Calculated properties

When HfZr2SnO8 (space group #82) is calculated with PW91 (remark: doubtful: it includes the strain energy of another functional's geometry), the excess enthalpy over a mechanical mixture of I41/a HfZrO4 and I41/a ZrSnO4 is -0.354 meV/atom.